Computed values

## tetragonal Sb2Ga2O4SeS in I4mm
vdW-DF2 results
mean electron mass: 0.30 m_e

## Sn3PtS8 in R-3m
DFT (LDA) results
mean electron mass: 0.47 m_e

## RbSc5Se8 in C2/m
DFT-PBEsol results
remark: doubtful
mean electron mass: 0.73 m_e

## AcTlSe2 in R-3m
DFT-r2SCAN results
remark: doubtful
mean electron mass: 0.88 m_e

## monoclinic gallium(II) sulfide (GaS) in C2/m
rVV10 results
mean electron mass: 0.25 m_e

## tetragonal CsKS in P4/nmm
DFT-PBEsol results
mean electron mass: 0.30 m_e

## monoclinic InAl3Ga2Te3Se3 in Cm
r2SCAN+D3(BJ) results
mean electron mass: 0.28 m_e

## monoclinic Bi3InSb2Te9 in Cm, nanosheet, 2 layers
HSE06+D3(BJ) results
mean electron mass: 0.51 m_e